{"formula": "ordered Ge0.5Sn0.5SSe", "case": "atomically thin sheet, -2.4% uniaxial strain along a shortest lattice vector", "xc": "HSEsol", "ionization potential (IP) [eV]": 6.31}